We ran DFT-HSE06 on near-interface N_O in an a-Al2O3/a-In3GaZn2O8 stack (site with 2 Ga and 1 Zn neighbors in amorphous In3GaZn2O8, 2.4 Å away from interface 1) (remark: one site in one model; this method missed its lab check) and found that its isotropic N-14 hyperfine coupling of the atom with the most spin (charge state +2) is 37.7 MHz.

We ran DFT-HSE06 on an O-vacancy complex with 2 N in place of 2 neighboring O, near the interface between amorphous Al2O3 and the amorphous InGaZnO4 beneath it (5.1 Å from interface 1 on the amorphous Al2O3 side) (remark: one site in one model; the defect moves or rebonds away from this site; this method missed its lab check) and found that its isotropic N-14 hyperfine coupling of the atom with the most spin (charge state +5) is 37.6 MHz.

When an O vacancy with 2 N in place of 2 O beside it near the interface of orthorhombic Hf0.5Zr0.5O2(100) on amorphous SiO2 (0.7 Å into the orthorhombic Hf0.5Zr0.5O2 from interface 1) is calculated with DFT-HSE06 (remark: one site in one model; involves a charge at which two N have bonded as N2 or its anion; this method missed its lab check), the isotropic N-14 hyperfine coupling of the atom with the most spin (charge state +5) is 38.4 MHz.